First-principles data

La8Sb3Te4S in R-3m by r²SCAN+rVV10 => interband contribution to ε2 at 3 eV 7.3, interband contribution to ε2 at 5 eV 8.3
monoclinic Ca2Cu2Ge in #15 by r²SCAN => interband contribution to ε2 at 3 eV 8.2, interband contribution to ε2 at 5 eV 5.8
tetragonal Ta5Ir4Pd in #123 by r²SCAN => interband contribution to ε2 at 3 eV 21, interband contribution to ε2 at 5 eV 13
C14 TaV2 by r²SCAN => interband contribution to ε2 at 3 eV 19, interband contribution to ε2 at 5 eV 16
Ag3SeF2 in Immm by r²SCAN => interband contribution to ε2 at 0.5 eV 6.6, interband contribution to ε2 at 0.75 eV 3.5, interband contribution to ε2 at 1 eV 0.89, interband contribution to ε2 at 1.25 eV 1.1, interband contribution to ε2 at 1.5 eV 1.1, interband contribution to ε2 at 2 eV 4.9
LaAg4Sn in F-43m by r²SCAN => interband contribution to ε2 at 3 eV 10, interband contribution to ε2 at 5 eV 4.3
rhombohedral Pd3In2Se2 in #166 by r²SCAN => interband contribution to ε2 at 3 eV 9.4, interband contribution to ε2 at 5 eV 6.1
tetragonal BaAu4Al8Si in #139 by r²SCAN => interband contribution to ε2 at 0.5 eV 110, interband contribution to ε2 at 0.75 eV 60, interband contribution to ε2 at 1 eV 30, interband contribution to ε2 at 1.25 eV 15, interband contribution to ε2 at 1.5 eV 10, interband contribution to ε2 at 2 eV 8.4
monoclinic CaY2Zr3N6 in #12 by r²SCAN => interband contribution to ε2 at 3 eV 2.9, interband contribution to ε2 at 5 eV 3.3
TaSe3 in Pmmn by r²SCAN+rVV10 => interband contribution to ε2 at 3 eV 9.8, interband contribution to ε2 at 5 eV 12
LaPd3B in P4mm by r²SCAN => interband contribution to ε2 at 0.5 eV 21, interband contribution to ε2 at 0.75 eV 32, interband contribution to ε2 at 1 eV 39, interband contribution to ε2 at 1.25 eV 33, interband contribution to ε2 at 1.5 eV 32, interband contribution to ε2 at 2 eV 18
tetragonal CaPtAs in #109 by r²SCAN => interband contribution to ε2 at 3 eV 7.7, interband contribution to ε2 at 5 eV 5.8
orthorhombic Sr3MgIn2 in #65 by r²SCAN => interband contribution to ε2 at 3 eV 5.3, interband contribution to ε2 at 5 eV 3.0
monoclinic La2ScAl in #11 by r²SCAN => interband contribution to ε2 at 0.5 eV 75, interband contribution to ε2 at 0.75 eV 51, interband contribution to ε2 at 1 eV 41, interband contribution to ε2 at 1.25 eV 34, interband contribution to ε2 at 1.5 eV 30, interband contribution to ε2 at 2 eV 22
tetragonal ZrPd9Bi2 in #123 by r²SCAN => interband contribution to ε2 at 0.5 eV 44, interband contribution to ε2 at 0.75 eV 47, interband contribution to ε2 at 1 eV 37, interband contribution to ε2 at 1.25 eV 31, interband contribution to ε2 at 1.5 eV 28, interband contribution to ε2 at 2 eV 32
orthorhombic VFeCoRu in #47 by r²SCAN => interband contribution to ε2 at 0.5 eV 54, interband contribution to ε2 at 0.75 eV 37, interband contribution to ε2 at 1 eV 32, interband contribution to ε2 at 1.25 eV 33, interband contribution to ε2 at 1.5 eV 43, interband contribution to ε2 at 2 eV 32